Computed values

Q: What does HSE06 give for PaUTi2O8 (P1, triclinic)?
A: The theoretical band gap is 1.60 eV.

Q: What does HSE06 give for Cs2UOBr5 (I4mm, tetragonal)?
A: The theoretical band gap is 3.66 eV.

Task: estimate the r2SCAN result for CsLiTiS3 (Cmcm, orthorhombic).
Answer: theoretical band gap 1.39 eV

Task: estimate the HSE06 result for PtCu2Au2 (Cmmm, orthorhombic).
Answer: theoretical band gap 0.00 eV